Calculations on the reaction Ir(cod)(Cp)* + O* → Ir(cod)* + cyclo[CH(O)CHCHCHCH]* on Ir(100) (cod: 1,5-cyclooctadiene) with rev-vdW-DF2 (remark: this method puts whole depositions too far uphill) yield a surface reaction energy ΔE, each adsorbate in its own cell of -3.19 eV. Calculations on B on Mg's site next to Li on Mg's site in MgO in Fm-3m (charge -1, spin 1/2, about Cs symmetry, nucleus: Mg with 6 O at 2.04 to 2.14 Å and 1 B at 2.51 Å, 2.51 Å from the atom with the most spin, mean of 2 alike) with DD-PBE0 on HSE06 geometries (remark: the isotropic part lacks core polarization) yield an isotropic part of the ²⁵Mg hyperfine tensor of -3.17 MHz and an axial component b of the ²⁵Mg hyperfine tensor (A_∥ = A_iso + 2b) of -0.15 MHz. With harmonic transition-state theory on r²SCAN+rVV10//rev-vdW-DF2, we obtain for MoO2Br2* → MoOBr2* + O* on Mo(321) precovered with 5.4 Si/nm² (1.11 nm² cell) (remark: the same calculation in rev-vdW-DF2 missed its lab check on clean surfaces' barriers; it may split as it lands; may be too fast, as any rise to the separated fragments isn't counted) a log10 k_fwd (s⁻¹) at 200 °C of 8.3, a log10 k_fwd (s⁻¹) at 300 °C of 9.1 and a log10 k_fwd (s⁻¹) at 400 °C of 9.6. With LDA on r²SCAN+rVV10 geometries, we obtain for a polar o-phase (Pca21) HfO2 (111) film with 5 layers of metal ions and vacuum on both sides (polar axis c, with 4 × (O added as a peroxide) on each face per 45 Å² cell) (remark: not checked against measurements) a relative energy of the parent bulk polymorph, referenced to bulk monoclinic P21/c of 48.6 meV per cation. With DD-PBE0, we obtain for H interstitial in an amorphous In-W mixed oxide (In:W = 14:1 by moles of metal) (156-atom sample no. 1, Fermi level at the conduction band minimum, against ½H2) (remark: a learned potential made the glass; the activation energy is too high, to judge by measurements on In-Ga-Zn oxides) a formation plus migration energy for long-range diffusion, from the lowest-energy site, charge state +1 of 0.18 eV. Calculations on an O-vacancy defect close to the Al2O3 (amorphous)/ZnO(11-20) heterointerface (0.8 Å into the amorphous Al2O3 from interface 2, at a site bonded to 2 Al + 1 Zn) with r2SCAN (remark: one site in one model; shallow levels aren't counted; includes a wider rearrangement of the stack; a lower structure may be missing) yield a thermodynamically stable charge state for all Fermi levels in the ZnO gap of 2 e. With RPBE//rev-vdW-DF2, we obtain for the surface reaction CH3CH2I_ads → C2H5_ads + I_ads on Ru(0001) with 4.9 × 10¹⁴ cm⁻² of preadsorbed I (1.02 nm² cell) (remark: any barrier to entering the layer is left out; further bonds break past the saddle) an E_TS relative to the gas-phase reactant of 1.02 eV. With LDA, we obtain for Mg-Hf co-doped h-BN-like GaN (8.33% Mg, 8.33% Hf of cation sites), constrained to be planar (clamped to the wurtzite phase's (0001) plane at 0% biaxial strain, one quasi-random Ga40Mg4Hf4N48 cell) (remark: not checked against measurements) a lattice parameter a of 3.203 Å and a c of 4.913 Å.